| compound | symmetry | system | functional | remark | result |
|---|---|---|---|---|---|
| Fe-Pt-Ni compound Fe$_2$PtNi | #47 | - | DFT (PBEsol) | - | mean density of states in a window of roughly ±0.2 eV centred on E$_F$ 0.620 states/eV per atom; mean Fermi velocity ⟨v$_F$⟩ 4.206 10⁵ m/s; degree of spin polarisation around E$_F$ -44.71 %; maximum site-projected spin moment 2.725 μ_B |
| Mo2PtNi | P2/m | - | optB88-vdW | - | mean density of states in a window of roughly ±0.2 eV centred on E$_F$ 1.058 states/eV per atom; mean Fermi velocity ⟨v$_F$⟩ 4.395 10⁵ m/s |
| molybdenum vanadium nitride (MoVN$_2$) | #123 | at 20 GPa | DFT (PBE) | doubtful | mean density of states in a window of roughly ±0.2 eV centred on E$_F$ 0.692 states/eV per atom |
| NiSnAs2 | R3m | - | DFT (PBEsol) | - | mean density of states in a window of roughly ±0.2 eV centred on E$_F$ 0.627 states/eV per atom; mean Fermi velocity ⟨v$_F$⟩ 5.163 10⁵ m/s |
| sodium lithium gold germanide (NaLiAu$_2$Ge$_2$) | #44 | +1.6% biaxial strain in the (100) plane | DFT (r2SCAN) | - | mean density of states in a window of roughly ±0.2 eV centred on E$_F$ 0.254 states/eV per atom; E$_{strained}$ − E$_{unstrained}$ 1.673 meV atom⁻¹; avg. in-plane stress (+ = tension) 0.947 GPa |
| Yb$_2$RbTlS$_2$Se$_2$ | #160 | -3.6% biaxial strain in the (0001) plane | DFT (r2SCAN) | doubtful | mean density of states in a window of roughly ±0.2 eV centred on E$_F$ 1.390 states/eV per atom |
| B2 LaHg | - | - | MS2 | - | mean density of states in a window of roughly ±0.2 eV centred on E$_F$ 1.438 states/eV per atom; mean Fermi velocity ⟨v$_F$⟩ 3.196 10⁵ m/s |
| Li-Zn compound LiZn | #166 | at 3 GPa | DFT (PBE) | - | mean density of states in a window of roughly ±0.2 eV centred on E$_F$ 0.318 states/eV per atom; mean Fermi velocity ⟨v$_F$⟩ 9.874 10⁵ m/s |
| strontium copper cobalt oxide (Sr$_2$CuCoO$_6$) | #123 | +1% uniaxial strain along [100] | DFT (PBEsol) | - | mean density of states in a window of roughly ±0.2 eV centred on E$_F$ 0.643 states/eV per atom; degree of spin polarisation around E$_F$ -62.24 %; maximum site-projected spin moment 1.856 μ_B; E$_{strained}$ − E$_{unstrained}$ 0.398 meV atom⁻¹; tension-positive uniaxial stress 1.450 GPa |
| titanium selenide (TiSe$_2$) | #137 | - | DFT (PBE) | doubtful | mean density of states in a window of roughly ±0.2 eV centred on E$_F$ 0.244 states/eV per atom |
| Ni$_4$GeSi$_3$ | #38 | +1.5% biaxial strain in the (001) plane | DFT (r2SCAN) | - | mean density of states in a window of roughly ±0.2 eV centred on E$_F$ 0.278 states/eV per atom; E$_{strained}$ − E$_{unstrained}$ 4.734 meV atom⁻¹; avg. in-plane stress (+ = tension) 4.256 GPa |
| Nb-Ta-Pt-Al compound Nb$_3$Ta$_3$PtAl | #146 | +2.25% biaxial strain in the (0001) plane, other dimensions held | DFT (r2SCAN) | - | mean density of states in a window of roughly ±0.2 eV centred on E$_F$ 1.221 states/eV per atom; E$_{strained}$ − E$_{unstrained}$ 22.98 meV atom⁻¹; avg. in-plane stress (+ = tension) 9.259 GPa |
| Ni-Ag-Cu-Sn compound Ni$_3$Ag$_2$CuSn$_2$ | #25 | +3% biaxial strain in the (001) plane | DFT (PBEsol) | - | mean density of states in a window of roughly ±0.2 eV centred on E$_F$ 0.477 states/eV per atom; E$_{strained}$ − E$_{unstrained}$ 2.870 meV atom⁻¹; avg. in-plane stress (+ = tension) 0.899 GPa |
| Pb$_2$NBr | #166 | on the lattice of Pb2NI | DFT (LDA) | - | mean density of states in a window of roughly ±0.2 eV centred on E$_F$ 0.147 states/eV per atom |
| B2 AgF | - | - | DFT (PBE) | doubtful | mean density of states in a window of roughly ±0.2 eV centred on E$_F$ 0.115 states/eV per atom |
| Ti-Fe-Pt-Ni compound TiFePt$_2$Ni$_4$ | #47 | on the lattice of MnFePt2Ni4 | DFT (PBEsol) | - | mean density of states in a window of roughly ±0.2 eV centred on E$_F$ 0.568 states/eV per atom; degree of spin polarisation around E$_F$ -39.80 %; maximum site-projected spin moment 3.118 μ_B |
| niobium tungsten sulfide (NbWS$_4$) | #187 | +1% biaxial strain in the (0001) plane | LAK | - | mean density of states in a window of roughly ±0.2 eV centred on E$_F$ 0.434 states/eV per atom |
| zirconium tungsten sulfide (ZrWS$_2$) | #25 | - | rev-vdW-DF2 | - | mean density of states in a window of roughly ±0.2 eV centred on E$_F$ 0.538 states/eV per atom; mean Fermi velocity ⟨v$_F$⟩ 4.724 10⁵ m/s |
| Mg-Ag-Cd-Sn compound MgAg$_4$Cd$_2$Sn | #166 | -1.5% uniaxial strain along [0001], other dimensions held | DFT (PBE) | - | mean density of states in a window of roughly ±0.2 eV centred on E$_F$ 0.267 states/eV per atom; E$_{strained}$ − E$_{unstrained}$ 1.810 meV atom⁻¹; tension-positive uniaxial stress -1.608 GPa |
| zirconium titanium tantalum nitride (ZrTi$_3$TaN$_5$) | #107 | - | RPBE | - | mean density of states in a window of roughly ±0.2 eV centred on E$_F$ 0.400 states/eV per atom |
| Ti-Ta-Al compound TiTaAl$_6$ | #65 | - | LAK | - | mean density of states in a window of roughly ±0.2 eV centred on E$_F$ 0.259 states/eV per atom |
| sodium titanium chromium oxide (Na$_2$TiCrO$_6$) | #123 | - | LAK | - | mean density of states in a window of roughly ±0.2 eV centred on E$_F$ 0.236 states/eV per atom |
| NbW2Ta | P2/m | -2.4% biaxial strain in the (001) plane | MS2 | - | mean density of states in a window of roughly ±0.2 eV centred on E$_F$ 0.651 states/eV per atom; mean Fermi velocity ⟨v$_F$⟩ 6.117 10⁵ m/s |
| Cu2Cd2N | P4/mmm | - | PBEsol+D3(BJ) | - | mean density of states in a window of roughly ±0.2 eV centred on E$_F$ 0.369 states/eV per atom |
| W-Re compound WRe | #65 | - | DFT (PBE) | - | mean density of states in a window of roughly ±0.2 eV centred on E$_F$ 0.850 states/eV per atom; mean Fermi velocity ⟨v$_F$⟩ 6.783 10⁵ m/s; arithmetic mean of the Voigt and Reuss shear moduli 139.7 GPa; modulus of elasticity (Hill average) 367.5 GPa; Poisson's ratio (Voigt–Reuss–Hill average) 0.315; polycrystalline longitudinal elastic wave velocity v$_l$ 5.117 km s⁻¹ |
| calcium nickel phosphide (CaNi$_2$P$_2$) | #139 | on the lattice of LaNi2P2 | DFT (PBE) | - | mean density of states in a window of roughly ±0.2 eV centred on E$_F$ 0.474 states/eV per atom |
| hafnium tantalum tungsten carbide (HfTa$_2$W$_2$C$_5$) | #44 | +1.2% uniaxial strain along [010] | DFT (r2SCAN) | - | mean density of states in a window of roughly ±0.2 eV centred on E$_F$ 0.390 states/eV per atom; E$_{strained}$ − E$_{unstrained}$ 2.737 meV atom⁻¹; tension-positive uniaxial stress 6.692 GPa |
| Pt-Ni-Cu compound PtNiCu$_3$ | #160 | - | DFT (LDA) | - | mean density of states in a window of roughly ±0.2 eV centred on E$_F$ 0.766 states/eV per atom; degree of spin polarisation around E$_F$ -36.51 %; maximum site-projected spin moment 0.354 μ_B |
| TaSnPtS6 | P3m1 | at 1 GPa | vdW-DF-cx | - | mean density of states in a window of roughly ±0.2 eV centred on E$_F$ 0.234 states/eV per atom |
| Cs$_2$TeBrF$_6$ | #225 | - | WC | - | mean density of states in a window of roughly ±0.2 eV centred on E$_F$ 0.403 states/eV per atom |
| zirconium nitride (ZrN) | #194 | - | DFT (PBE) | doubtful | mean density of states in a window of roughly ±0.2 eV centred on E$_F$ 0.310 states/eV per atom; mean Fermi velocity ⟨v$_F$⟩ 5.703 10⁵ m/s |
| Ti2CrN3 | P-3m1 | - | DFT (r2SCAN) | - | mean density of states in a window of roughly ±0.2 eV centred on E$_F$ 0.376 states/eV per atom; degree of spin polarisation around E$_F$ 3.94 %; maximum site-projected spin moment 2.671 μ_B |